Calculated properties

Q: What does r²SCAN give for the (201) surface of Cr<sub>2</sub>MnO<sub>6</sub> (space group P4<sub>2</sub>/mnm)?
A: The work function Φ is 6.54 eV.

Q: What does r²SCAN give for AlHO<sub>2</sub> (space group Cmc2<sub>1</sub>)?
A: The ε<sub>∞</sub> is 2.73, the lowest zone-center optical phonon frequency is 231 cm^-1, the wavenumber of the highest vibrational mode at the Brillouin zone center with TO–LO splitting is 3466 cm^-1 and the mean polar phonon frequency is 462 cm^-1.

Task: estimate the r²SCAN result for BeI<sub>4</sub>Sr (space group Pnma).
Answer: calculated direct band gap 4.02 eV and calculated band gap in the presence of spin-orbit coupling 3.92 eV

Task: estimate the PBEsol result for CaThH4 (space group P4/mmm).
Answer: shear modulus G 32 GPa and Young's modulus 82 GPa

Task: estimate the r2SCAN with the gap of HSE06, with independent particles result for zircon (O<sub>4</sub>SiZr).
Answer: largest principal value of the long-wavelength refractive index n<sub>∞</sub> 1.93 and E<sub>0</sub> (Wemple-DiDomenico model) 11.2 eV

Task: estimate the r²SCAN result for YWB4 (space group Cmmm).
Answer: bulk modulus 228 GPa

Q: What does r²SCAN give for Bi<sub>3</sub>LaNb<sub>2</sub>O<sub>11</sub>PbTe (space group P2<sub>1</sub>)?
A: The formation energy is -2.17 eV per atom.

Task: estimate the Boltzmann equation in r2SCAN result for zinc-blende BePo (temperature: 300).
Answer: orientation-averaged phonon thermal conductivity at 300 K from r²SCAN Boltzmann transport calculations 49.21 W m⁻¹ K⁻¹, lowest directional κ<sub>L</sub> at 300 K (r2SCAN, phonon BTE) 49.21 W m⁻¹ K⁻¹, highest-to-lowest directional ratio of lattice thermal conductivity κ<sub>l</sub> at 300 K obtained by solving the BTE with r2SCAN force constants 1.00, average frequency-normalised phonon linewidth at 300 K (Boltzmann transport, r2SCAN) 0.61 % and relative coherence contribution to the lattice thermal conductivity at 300 K (BTE, r2SCAN) 0.26 %

Task: estimate the HSE06 result for GeSb<sub>2</sub>Te<sub>4</sub> (space group R3m) (remark: without spin-orbit coupling).
Answer: calculated bandgap 0.40 eV

Task: estimate the r²SCAN result for Ag<sub>3</sub>Ge<sub>15</sub>O<sub>26</sub> (space group Pm).
Answer: V/N 10.8 A^3/atom

Q: What does r2SCAN+DMFT at 600 K with a fixed double counting give for Co21Ge2B6 (space group Fm-3m)?
A: The resistivity change with the assumed scattering rate scaled by 0.1 is 43 % and the paramagnetic DMFT electronic thermal conductivity at 600 K is 17.7 W m⁻¹ K⁻¹.

Q: What does r²SCAN give for the (2-1-12) surface of AlO<sub>6</sub>TeY (space group P312)?
A: The γ<sub>surf</sub> is 1.49 J/m².

Task: estimate the r2SCAN+rVV10 result for S<sub>6</sub>Ta<sub>2</sub>Zr (space group P-31m).
Answer: V/N 20.4 A^3/atom

Q: What does HSE06 give for In<sub>3</sub>O<sub>14</sub>Sb<sub>2</sub>Y<sub>3</sub> (space group C2/m)?
A: The calculated bandgap is 3.72 eV.

Task: estimate the r²SCAN result for Mn<sub>2</sub>P<sub>12</sub>W (space group C2/c).
Answer: D<sub>calc</sub> 5.10 g cm⁻³, energy above the convex hull of competing phases 5 meV atom⁻¹ and energy of cohesion 3.99 eV per atom

Q: What does r²SCAN give for OsSb<sub>3</sub>V (space group P-4c2)?
A: The V/N is 20.0 A^3/atom.